First-principles data

With PET-OMAD-S+D3(BJ) (machine-learned potential), we obtain for Ga5AlSb6 (No. 156) ((11-20) biaxial strain, ε∥ = +1.5%, ε⊥ = 0) a strain energy per atom of 4.849 meV atom⁻¹ and an average in-plane stress (tensile positive) of 1.808 GPa.
Calculations on ordered Hf0.5Zr0.5Se2 (No. 119) ([001] axis strained uniaxially by +1.5%) with DFT (PBEsol) yield a strain energy per atom of 0.619 meV atom⁻¹ and a σ (uniaxial, tension positive) of 0.588 GPa.
Calculations on RbKPtI6 (F-43m) (+1.5% uniaxial strain along [111], other dimensions held) with DFT (PBEsol) yield a strain energy per atom of 0.563 meV atom⁻¹ and a σ (uniaxial, tension positive) of 0.322 GPa.
With PET-OMat-S (machine-learned potential), we obtain for Ta3VO10 (No. 38) (sheared by +1.5% between the [001] and [100] axes) a strain energy per atom of -0.069 meV atom⁻¹ and a shear component of the stress tensor of 0.037 GPa.
Calculations on Mg3ZnO4 (Pm-3m) (-1% biaxial strain in the (001) plane) with DFT-LDA yield a strain energy per atom of 1.858 meV atom⁻¹ and an average in-plane stress (tensile positive) of -3.506 GPa.
With MACE-MPA-0 (machine-learned potential), we obtain for GeSiN2O (P21) (-2% biaxial strain in the (100) plane) a strain energy per atom of 6.892 meV atom⁻¹ and an average in-plane stress (tensile positive) of -4.257 GPa.
Calculations on Zr2Co2In (P4/mbm) (+3% uniaxial strain along [100], other dimensions held) with DFT (PBEsol) yield a strain energy per atom of 9.191 meV atom⁻¹ and a σ (uniaxial, tension positive) of 5.758 GPa.
Calculations on RuCoNiSi6 (No. 156) (+1.5% biaxial strain parallel to (0001)) with DFT-LDA (remark: doubtful) yield a strain energy per atom of 5.587 meV atom⁻¹ and an average in-plane stress (tensile positive) of 4.689 GPa.
With MACE-MPA-0+D3(BJ) (machine-learned potential), we obtain for MgZn3O4 (Pmm2) (+1.5% biaxial strain in the (001) plane, other dimensions held) a strain energy per atom of 4.706 meV atom⁻¹ and an average in-plane stress (tensile positive) of 4.002 GPa.
Calculations on FeTeSe (No. 31) ([010] axis strained uniaxially by -1.5%) with DFT (PBEsol) yield a strain energy per atom of 2.317 meV atom⁻¹ and a σ (uniaxial, tension positive) of -2.679 GPa.
With GFN1-xTB (tight binding), we obtain for hexagonal-diamond Ge (P63/mmc) (+3% uniaxial strain along [11-20]) a strain energy per atom of 5.483 meV atom⁻¹ and a σ (uniaxial, tension positive) of 2.203 GPa.
With MACE-MPA-0 (machine-learned potential), we obtain for an ultrathin sheet of CdSn3O4 (uniaxially strained in-plane by -2%, normal to a shortest lattice vector) a strain energy per atom of 2.667 meV atom⁻¹ and a uniaxial membrane stress (negative in compression) of -1.098 N/m.
With rev-vdW-DF2, we obtain for HfSSe (P3m1) (+1% biaxial strain in the (0001) plane, other dimensions held) a strain energy per atom of 2.368 meV atom⁻¹ and an average in-plane stress (tensile positive) of 1.605 GPa.
Calculations on cubic CsPbBr3 (No. 221) ([111] axis strained uniaxially by -0.8%) with DFT (PBEsol) yield a strain energy per atom of 0.127 meV atom⁻¹ and a σ (uniaxial, tension positive) of -0.089 GPa.
With PET-MAD-S 1.6 (machine-learned potential), we obtain for ordered Al0.2Sc0.8N (No. 87) ([001] axis strained uniaxially by +1.5%) a strain energy per atom of 2.418 meV atom⁻¹ and a σ (uniaxial, tension positive) of 4.793 GPa.
With PET-OMAD-S+D3(BJ) (machine-learned potential), we obtain for TiSiC2 (P3m1) (+3.6% biaxial strain in the (0001) plane) a strain energy per atom of 30.61 meV atom⁻¹ and an average in-plane stress (tensile positive) of 11.35 GPa.